Calculated properties

[r2SCAN+D3(BJ)] Rb₂SSb₂Se₂Te in P1 (remark: doubtful: it includes the strain energy of another functional's geometry): E_mix (ref. Rb₂Sb₂SSe₃ and Rb₂Sb₂STe₃, both P1) = 6.676 meV atom⁻¹
[PET-OMat-S+D3(BJ) (machine-learned potential)] sodium indium rhodium chloride Na₂InRhCl₆ in R3: GH = 9.19 GPa, Young's modulus (Voigt–Reuss–Hill average) = 23.60 GPa, c11 = 39.03 GPa, c12 = 17.66 GPa, c13 = 8.25 GPa, c33 = 25.14 GPa
[PBEsol] low cristobalite (O₂Si), (110) in-plane biaxial strain of -1%: elastic strain energy = 0.369 meV atom⁻¹, mean biaxial stress (tension positive) = -0.409 GPa
[OFR2] Li-Mg-La-Pd compound LiMgLaPd₂ in I-4m2: formation enthalpy = -0.60 eV per atom